DFT results

According to HSE06 hybrid DFT, the neutral Pb_Sn defect in SnPbO2 in P4/nmm (32-atom simulation cell) has a computed width of the largest electronic gap close to E_F of 1.145 eV and a computed HOMO-LUMO gap of 1.145 eV.

According to DFT-LDA, the O_N defect (site 1 of 8) in ordered Si0.5Ge2.5N4 in Pm (1 out of 16) has a computed width of the largest electronic gap close to E_F of 1.814 eV and a computed HOMO-LUMO gap of 0.000 eV.

According to GGA-PBE, the P_Ge defect in zincblende Si0.5Ge0.5 (1 out of 16) has a computed width of the largest electronic gap close to E_F of 0.572 eV and a computed HOMO-LUMO gap of 0.000 eV. When Si0.5Ge0.5 (alloy, amorphous) is measured, the optical gap is 1.43 eV (film, hydrogenated a-Si,Ge:H, about 50 at.% Ge, magnetron sputtered, Tauc plot).

At the HSE06@PBE level, a neutral S vacancy in defect chalcopyrite ZnGa2S4 in I-4 (35-atom cell) shows a computed width of the largest electronic gap close to E_F of 3.173 eV and a computed HOMO-LUMO gap of 3.173 eV.

At the GGA-PBEsol level, Se substituting for I in Ba2OI2 in Ibam (25% Se) shows a computed width of the largest electronic gap close to E_F of 2.463 eV and a computed HOMO-LUMO gap of 0.080 eV.

According to LAK, the Ga_Si defect (site 1 of 7) in ordered Ge0.125Si0.875 in R3m (1 out of 28) has a computed width of the largest electronic gap close to E_F of 0.711 eV and a computed HOMO-LUMO gap of 0.000 eV.

At the DFT-LDA level, Li6MgCl8 Suzuki phase shows a computed width of the largest electronic gap close to E_F of 5.819 eV and a computed HOMO-LUMO gap of 5.819 eV.

At the HSE06@PBE level, the neutral V_O defect (next to 1 Si) in Zn4SnSiO8 in I-4 (28-atom simulation cell) shows a computed width of the largest electronic gap close to E_F of 2.959 eV and a computed HOMO-LUMO gap of 2.959 eV.

At the DFT-LDA level, the neutral S_Pt defect in a sheet of PtS2 (36-atom simulation cell) shows a computed width of the largest electronic gap close to E_F of 0.823 eV and a computed HOMO-LUMO gap of 0.823 eV.

At the GGA-PBE level, a neutral O vacancy (site 4 of 4) in Sn2GeSiO8 in Cmm2 (24-atom cell) shows a computed width of the largest electronic gap close to E_F of 1.577 eV and a computed HOMO-LUMO gap of 1.577 eV.

At the HSE06@PBE level, Te substituting for S (next to 3 Ga) in InGa3Se2S2 in P3m1 (1 in 8) shows a computed width of the largest electronic gap close to E_F of 1.623 eV and a computed HOMO-LUMO gap of 1.623 eV.

According to HSE06 hybrid DFT, ordered Ge0.5Si0.5C in P3m1 has a computed width of the largest electronic gap close to E_F of 2.590 eV and a computed HOMO-LUMO gap of 2.590 eV.

According to r2SCAN meta-GGA, CaBe2As2 in P-3m1 has a computed width of the largest electronic gap close to E_F of 0.969 eV and a computed HOMO-LUMO gap of 0.969 eV.

At the GGA-PBE level, the Br_S defect in wurtzite CdS (1 out of 18) shows a computed width of the largest electronic gap close to E_F of 1.018 eV and a computed HOMO-LUMO gap of 0.000 eV. In the lab, undoped CdS (P63mc) shows a band gap of 2.42 eV (bulk).

According to HSE06@PBE, Ba3AlAs3 in Cmce has a computed width of the largest electronic gap close to E_F of 1.196 eV and a computed HOMO-LUMO gap of 1.196 eV.

At the DFT-LDA level, the Nb_W defect in a sheet of WSe2 (8.33% Nb-doped) shows a computed width of the largest electronic gap close to E_F of 1.479 eV and a computed HOMO-LUMO gap of 0.000 eV.

At the DFT-LDA level, a neutral In vacancy (site 3 of 3) in In3AlO6 in R3 (40-atom cell) shows a computed width of the largest electronic gap close to E_F of 1.971 eV and a computed HOMO-LUMO gap of 0.000 eV.

According to HSEsol, the neutral V_O defect (site 3 of 6) in CdHfO3 in Cm (30-atom simulation cell) (remark: doubtful) has a computed width of the largest electronic gap close to E_F of 1.842 eV.

According to HSE06@PBE, the neutral Se_S defect in ordered ZnS0.5Se0.5 in P3m1 (36-atom simulation cell) has a computed width of the largest electronic gap close to E_F of 2.672 eV and a computed HOMO-LUMO gap of 2.672 eV.

According to HSE06@PBE, the neutral Bi_Sb defect (site 1 of 2) in Bi2Sb2Se3Te3 in Cm (30-atom simulation cell) has a computed width of the largest electronic gap close to E_F of 0.276 eV and a computed HOMO-LUMO gap of 0.276 eV.

According to mBJ, the neutral Sn_Ge defect (site 5 of 6) in SnSi5Ge6 in Cm (36-atom simulation cell) has a computed width of the largest electronic gap close to E_F of 0.906 eV and a computed HOMO-LUMO gap of 0.906 eV.

According to GGA-PBEsol, SnGe2SiO8 in Cmm2 has a computed width of the largest electronic gap close to E_F of 1.724 eV and a computed HOMO-LUMO gap of 1.724 eV.

At the r2SCAN meta-GGA level, MgGeP2 in I-42d shows a computed width of the largest electronic gap close to E_F of 1.729 eV and a computed HOMO-LUMO gap of 1.729 eV. As measured, MgGeP2 (sphalerite, F-43m) has a band gap of 2.0 eV.

According to GGA-PBEsol, the neutral V_Se defect in ordered CdTe0.25Se0.75 in P-43m (32-atom simulation cell) has a computed width of the largest electronic gap close to E_F of 1.038 eV and a computed HOMO-LUMO gap of 1.038 eV.

At the GGA-PBE level, LaBiO3 in R3c shows a computed width of the largest electronic gap close to E_F of 3.263 eV and a computed HOMO-LUMO gap of 3.263 eV.

At the HSE06@PBE level, a neutral O vacancy (site 8 of 8) in SiO2 in P1 (24-atom cell) shows a computed width of the largest electronic gap close to E_F of 6.027 eV and a computed HOMO-LUMO gap of 6.027 eV. Experiment gives undoped SiO2 (amorphous, fused silica) a band gap of 9.0 eV (298 K).

According to GGA-PBE, the neutral V_Nb defect in ilmenite-type NaNbO3 in R-3 (40-atom simulation cell) has a computed width of the largest electronic gap close to E_F of 2.842 eV and a computed HOMO-LUMO gap of 0.079 eV. As measured, undoped NaNbO3 (Pbcm) has a band gap of 3.4 eV (approximate typical value).

According to GGA-PBEsol, a neutral O vacancy (next to 1 W) in WMoO6 in P4cc (32-atom cell) (remark: doubtful: the cell's symmetry or starting geometry may have kept it from a lower structure) has a computed width of the largest electronic gap close to E_F of 0.978 eV and a computed HOMO-LUMO gap of 0.000 eV.

According to HSE03, LiAg3I4 in P-43m has a computed width of the largest electronic gap close to E_F of 2.863 eV and a computed HOMO-LUMO gap of 2.863 eV.

At the PBE+D4 level, the neutral V_O defect (4-fold site) in ordered In0.5Al1.5O3 in R3 (40-atom simulation cell) shows a computed width of the largest electronic gap close to E_F of 2.711 eV and a computed HOMO-LUMO gap of 2.711 eV.

According to HSE06@PBE, WMo3Se6Te2 in P3m1 has a computed width of the largest electronic gap close to E_F of 0.832 eV and a computed HOMO-LUMO gap of 0.832 eV.

At the WC level, the I_Se defect in Bi2O2Se in I4/mmm (1 out of 5) shows a computed width of the largest electronic gap close to E_F of 0.558 eV and a computed HOMO-LUMO gap of 0.000 eV.